HfSnS4 (C2/m), -3% biaxial strain in the (100) plane by rev-vdW-DF2 -> V/N 21.9 Å³/atom
iron antimonate (FeSbO4) (I4_1md), -1.2% biaxial strain in the (001) plane by DFT (r2SCAN) -> strain-induced change in total energy 3.442 meV atom⁻¹, mean in-plane normal stress in the tension-positive convention -4.238 GPa